Calculated properties

- Ba2 Mg1 O6 S1 in Fm-3m: PBEsol static dielectric constant 21